Formula, Space group, Case, Method, Result
ScNi4Ga, #65, -, optB86b-vdW, density of states within about 0.2 eV of the Fermi level 0.611 states/eV per atom
Ru2GeSb, #26, -, HISS+SOC, density of states within about 0.2 eV of the Fermi level 0.162 states/eV per atom
ZrS (zirconium monosulfide), #129, +0.8% biaxial strain in the (110) plane, HSE12s, density of states within about 0.2 eV of the Fermi level 0.576 states/eV per atom
Mn2IrGe, #123, -, HSE06, density of states within about 0.2 eV of the Fermi level 0.348 states/eV per atom; spin polarisation near the Fermi level -13.53 %; shear modulus (Hill average) 66.71 GPa; Young's modulus (Hill average) 172.1 GPa; elastic constant C11 180.1 GPa; elastic constant C12 97.13 GPa